Computed values

| crystal | symmetry | system | functional | remark | result | measured |
|---|---|---|---|---|---|---|
| CoCrV₂ (110) surface | P4/mmm, tetragonal | d_slab = 4.1 Å | r2SCAN meta-GGA | doubtful | density of states N(E) averaged over approximately EF ± 0.2 eV 0.895 states/eV per atom; near-EF spin polarization -17.43 %; maximum local spin moment 2.483 Bohr magnetons | - |
| AuCaSrO₂Cl | P2/m, monoclinic | - | HSE06 hybrid DFT | - | mean bond length at the Ca site for 3-fold coordination 2.258 Å; mean bond length at the Sr site for 3-fold coordination 2.400 Å | - |
| V₄Ba₃O₁₃ | C2/c, monoclinic | oxygen-site bromine (site 1 of 7), 1 of 26 replaced | DSH | - | calculated E_LUMO − E_HOMO 2.914 eV; net μ_spin per cell 1 Bohr magnetons; maximum local spin moment 0.459 Bohr magnetons | - |
| Ga₂ZnSr₂ | C2/m, monoclinic | neutral missing gallium atom (9-fold site), supercell size: 30 atoms, reference: pure elements | r2SCAN meta-GGA | - | formation energy E_f 1.24 eV | - |
| scheelite-type yttrium vanadate | - | yttrium-site tellurium, 1 of 4 replaced | HISS | - | calculated largest Eg near the Fermi energy 3.428 eV; calculated E_LUMO − E_HOMO 3.428 eV; net μ_spin per cell 1 Bohr magnetons; maximum local spin moment 0.797 Bohr magnetons | undoped YVO4 (I41/amd): band gap 3.8 eV |
| BiIn₃Se (100) surface | P2₁/m, monoclinic | d_slab = 19.5 Å | r2SCAN meta-GGA | - | calculated bandgap energy 0.00 eV | - |
| magnesium metasilicate (MgSiO₃) | Imm2, orthorhombic | - | DD-PBE0 | - | calculated largest Eg near the Fermi energy 7.888 eV; calculated E_LUMO − E_HOMO 7.888 eV | MgSiO3 (enstatite, Pbca): band gap 8.8 eV (300 K, normal-incidence specular reflectance) |
| In₃YLa₂Te₆ | C2/m, monoclinic | neutral tellurium self-interstitial, supercell size: 36 atoms, reference: pure elements | TM | doubtful: it includes the strain energy of another functional's geometry | formation energy E_f 0.64 eV | - |
| Sn2Si5 | P1 | P substituting for Si (site 7 of 10), 1 in 20 | HSE06 hybrid DFT | - | density of states N(E) averaged over approximately EF ± 0.4 eV 0.159 states/eV per atom | - |
| Hf2TiVTa4Ge4 | Amm2 | - | PET-MAD-S 1.6 (machine-learned potential) | - | volume 17.4 A^3/atom | - |
| VZnO₃ (010) surface | Cmcm, orthorhombic | d_slab = 15.2 Å | HSE06 hybrid DFT | - | total magnetic moment per atom 0.20 μ_B/atom | - |
| Ga₂CoRu | Fm3̄m, cubic | neutral antisite ruthenium on the gallium sublattice, supercell size: 32 atoms, reference: pure elements | r2SCAN meta-GGA | doubtful | formation energy E_f 1.06 eV | - |
| Ni₄PtFe₄Mn (110) surface | P4mm, tetragonal | d_slab = 5.4 Å | GGA-PBEsol | - | density of states N(E) averaged over approximately EF ± 0.2 eV 0.962 states/eV per atom; near-EF spin polarization -52.70 %; maximum local spin moment 3.946 Bohr magnetons | - |
| FeHfScMg | P4mm, tetragonal | - | r2SCAN meta-GGA | - | lattice constant a 3.066 Å; c 8.202 Å | - |
| Sn₁₂AuPd₆ | R3̄, rhombohedral | neutral antisite gold on the tin sublattice (4-fold site), supercell size: 38 atoms, reference: pure elements | r2SCAN meta-GGA | doubtful | formation energy E_f 0.31 eV | - |
| CoTiSr₄O₈ | Cmmm, orthorhombic | neutral oxygen self-interstitial, cell size N_atoms = 28 | r2SCAN meta-GGA | doubtful | net μ_spin per cell 2 Bohr magnetons | - |
| HgMnRb₂Cl₆ (100) surface | Fm3̄m, cubic | d_slab = 10.8 Å | DFT-LDA | not the ground state | ionization potential (IP) 5.37 eV | - |
| CuUO₄ (010) surface | P2₁/c, monoclinic | d_slab = 9.9 Å | r2SCAN meta-GGA | - | surface energy 0.97 J/m2 | - |
| NiCo₄Nb | F4̄3m, cubic | neutral antisite niobium on the cobalt sublattice, supercell size: 24 atoms, reference: pure elements | GGA-PBEsol | - | formation energy E_f 0.72 eV | - |
| NiAs-type aluminium arsenide | P6₃/mmc, hexagonal | aluminum-site bismuth, 1 of 18 replaced | HSE06 hybrid DFT | doubtful | density of states N(E) averaged over approximately EF ± 0.4 eV 0.156 states/eV per atom | - |
| VMo | Pmmn | (100) surface, 9.2 Å film | GGA-PBEsol | - | surface energy 3.38 J/m2 | - |
| CuPt₇Ca₂P₃ | I4̄m2, tetragonal | neutral missing platinum atom (site 2 of 4), supercell size: 26 atoms, reference: pure elements | GGA-PBEsol | - | formation energy E_f 1.74 eV | - |
| Ga₂Au₈Mg | P1̄, triclinic | neutral antisite gallium on the gold sublattice (site 4 of 4), supercell size: 33 atoms, reference: pure elements | r2SCAN+SOC | doubtful: it includes the strain energy of another functional's geometry | formation energy E_f 0.17 eV | - |
| GaZnTi₆ | P4/mmm, tetragonal | - | r2SCAN meta-GGA | - | density of states N(E) averaged over approximately EF ± 0.4 eV 1.071 states/eV per atom | - |
| Pd₃VTi₅ | Fmm2, orthorhombic | - | MACE-MPA-0 (machine-learned potential) | - | formation energy -0.37 eV/atom | - |
| Pb₄CuMg₇ | Fd3̄m, cubic | far configuration | vdW-DF3-opt2 | - | density of states N(E) averaged over approximately EF ± 0.4 eV 0.231 states/eV per atom | - |
| Al₂Co₃Mo₃ (101̄0) surface | R32, rhombohedral | d_slab = 10.0 Å | optB88-vdW | doubtful: it includes the strain energy of another functional's geometry | surface energy 2.34 J/m2 | - |
| CrMnYSi₂ | I4̄m2, tetragonal | manganese-site iron, 1 of 5 replaced | HSE06 hybrid DFT | doubtful: the run may have ended in a false, metastable or unconverged electronic or spin state | ΔE_sub 0.49 eV | - |
| V2Rh3 | Immm | - | HSEsol | - | density of states N(E) averaged over approximately EF ± 0.2 eV 0.687 states/eV per atom | - |
| ZnIn8 | I4/mmm | - | mBEEF | doubtful: it includes the strain energy of another functional's geometry | formation energy 0.05 eV/atom | - |
| La₆SbTe₃S₂ (010) surface | C2/m, monoclinic | d_slab = 6.5 Å | GGA-PBEsol | - | density of states N(E) averaged over approximately EF ± 0.2 eV 0.527 states/eV per atom | - |
| Sn₃Si₂ | Cm, monoclinic | neutral missing tin atom (site 1 of 6), 30-atom supercell, Si-rich conditions | DFT-LDA | - | formation energy E_f 1.61 eV | - |